Simulation summary

Q: What does HSE06 hybrid DFT give for the Be–As complex (BeC–AsC) in diamond (carbon) (charge 0, spin 1/2, about C3v symmetry, nucleus: C with 4 C at 1.53 to 1.56 Å, 3.73 Å from the atom with the most spin, mean of 3 alike)?
A: The principal ¹³C hyperfine value (smallest in size) is 7.69 MHz, the principal ¹³C hyperfine value (middle in size) is 8.12 MHz, the principal ¹³C hyperfine value (largest in size) is 19.1 MHz and the core-polarization part of the isotropic ¹³C hyperfine coupling is -3.02 MHz.

Q: What does HSE06 hybrid DFT give for the vacancy–Sc complex (VC–ScSi) in 4H-silicon carbide in No. 186 (4H polytype, charge 0, spin 1/2, on the hexagonal site of C and the quasi-cubic site of Si, about Cs symmetry, nucleus: C with 4 Si at 1.87 to 1.90 Å, 4.9 Å from the atom with the most spin, mean of 2 alike)?
A: The principal ¹³C hyperfine value (smallest in size) is 16.5 MHz, the principal ¹³C hyperfine value (middle in size) is 16.6 MHz, the principal ¹³C hyperfine value (largest in size) is 25.1 MHz and the core-polarization part of the isotropic ¹³C hyperfine coupling is -2.47 MHz.